- Ta$_6$Zn$_7$ in R$\bar{3}$m, No. 166: rev-vdW-DF2 minimum Ta-Ta distance 2.494 Å, nearest Ta–Zn separation 2.809 Å, minimum Zn-Zn distance 2.475 Å
- tantalum in Im$\bar{3}$m, No. 229, pure shear stress on the (110) plane in the [1$\bar{1}$0] direction: r²SCAN minimum Ta–Ta distance at maximum stress among atoms that are neighbors in the unstrained crystal 2.86 Å, longest Ta–Ta bond length at peak stress (bonds as defined in the unstrained crystal) 3.48 Å